{"compound": "wurtzite GaN", "space_group": "P63mc", "system": "Zn on Ga's site next to a vacancy of Ga, charge -1, spin 3/2, about C1 symmetry, nucleus: Ga with 4 N at 1.90 to 1.97 Å, 1.9 Å from the atom with the most spin", "method": "HSE06", "remark": "the isotropic part lacks core polarization", "isotropic ⁶⁹Ga hyperfine coupling a [MHz]": -35.9, "axial ⁶⁹Ga hyperfine coupling b (A∥ = a + 2b) [MHz]": 0.53}